Simulation summary

According to r²SCAN+rVV10, tetragonal Nb5Ge3 (110) on top of rhombohedral Bi (01-12) has an interfacial work of separation of 2.10 J/m2, a shortest distance across the interface of 2.88 Å and a CPD of -0.131 eV.
At the r²SCAN+rVV10 level, fcc Pt (110) on top of cubic MgAg (110), coincidence cell 2 shows an interfacial work of separation of 3.69 J/m2, a shortest distance across the interface of 2.52 Å and a CPD of 1.25 eV.
At the r²SCAN+rVV10 level, Im-3m Na(110) on Immm Nb3B4(001) shows an interfacial work of separation of 1.26 J/m2, a shortest distance across the interface of 3.31 Å and a CPD of -1.12 eV.
According to r²SCAN+rVV10, P-421m BaSe3(100) on F-43m InP(111)B has an interfacial work of separation of 1.33 J/m2, a shortest distance across the interface of 2.27 Å and an interface dipole of -0.474 eV.